Simulation summary

Task: estimate the hybrid DFT (HSE06) result for gold replacing zinc in ZnTe (zinc telluride).
Answer: dNN(Au–Te) at q = 0 2.68 Å and Au off-site displacement, q = 0 0.08 Å